Task: estimate the r²SCAN, with independent particles result for orthorhombic Sc3Rh2Ge3 (scandium rhodium germanide) (Cmcm, #63).
Answer: film extinction coefficient at 365 nm 2.38 and Re(ñ) of the film at 365 nm 2.76

Task: estimate the GGA-PBEsol result for InSnBi (I41md).
Answer: modulus of elasticity in shear 14 GPa and Young's modulus E 37 GPa

Q: What does r²SCAN+rVV10 give for Ta2Ge (Pnma)?
A: The E_form is -0.40 eV atom⁻¹.

Q: What does HSE06+D3 give for orthorhombic GaSbS3 (Cmc21, #36)?
A: The computed band gap is 1.42 eV.

Q: What does r²SCAN give for a (10-11)-oriented hexagonal La-Hg compound LaHg2 surface (P6/mmm, #191)?
A: The γ_surf is 0.72 J m⁻².

Task: estimate the r²SCAN+U result for monoclinic Cr2ScSbO8 (Cm, #8).
Answer: computed lowest direct bandgap 1.01 eV

Task: estimate the the Bethe-Salpeter equation (on r²SCAN's bands) result for monoclinic NdTa3O9 (neodymium tantalum oxide) (P21/m, #11).
Answer: BSE binding energy of the lowest singlet exciton 0.760 eV, singlet–triplet energy gap ΔEST 124.9 meV and energy of the first non-dark singlet exciton relative to the lowest singlet 148 meV

Q: What does r²SCAN give for rhombohedral Bi2MgSnO6 (bismuth magnesium tin oxide) (R3, #146)?
A: The modulus of elasticity in shear is 44 GPa and the Young's modulus E is 114 GPa.

Q: What does G0W0 from r²SCAN give for maslovite (PtBiTe)?
A: The excited-electron lifetime at 2 eV from one-shot GW is 8.7 fs, the electron inelastic mean free path λ at 2 eV in the G0W0 approximation is 3.3 nm, the electron inelastic mean free path λ at 5 eV in the G0W0 approximation is 1.3 nm, the quasihole lifetime at 2 eV from one-shot GW is 10.9 fs and the hole IMFP at 2 eV (G0W0) is 2.92 nm.

Q: What does r²SCAN give for a (110)-oriented monoclinic Na-Pd-Tl compound Na5Pd2Tl5 surface (C2/m, #12) (remark: perhaps lowered by a distortion)?
A: The γ_surf is 0.28 J m⁻².

Q: What does r²SCAN give for orthorhombic AgHg2InS4 (silver mercury indium sulfide) (Pmn21, #31)?
A: The E_form is -0.39 eV atom⁻¹.

Task: estimate the r²SCAN result for tetragonal ScIn3S6 (scandium indium sulfide) (I41/amd, #141) (temperature: 300).
Answer: r2SCAN Boltzmann-transport lattice thermal conductivity κl along the best-conducting direction at 300 K 2.27 W m-1 K-1, four-phonon contribution to the total scattering rate of heat-carrying phonons at 300 K (BTE, r2SCAN) 7.8 %, phonon mean free path at 50% cumulative lattice thermal conductivity at 300 K (BTE, r2SCAN) 71.4 nm, κL along a at 300 K (BTE, r2SCAN) 2.23 W m-1 K-1, lattice contribution to the thermal conductivity along b at 300 K (Boltzmann transport, r2SCAN meta-GGA) 2.23 W m-1 K-1 and lattice contribution to the c-axis thermal conductivity at 300 K from Boltzmann transport theory at the r2SCAN level 2.27 W m-1 K-1